Calculated properties

* V₄Bi₂GaAlO₁₆ in P1, No. 1: r²SCAN average distance between Al and its 5 nearest neighbours 1.872 Å
* Al5InGa6O18 in P1: r²SCAN average distance between Al and its 5 nearest neighbours 1.853 Å
* tungsten aluminum selenide WAlSe₄ in C2/m, No. 12: r²SCAN average distance between Al and its 5 nearest neighbours 2.476 Å
* Al2Ge2O7 in C2/c: r²SCAN average distance between Al and its 5 nearest neighbours 1.842 Å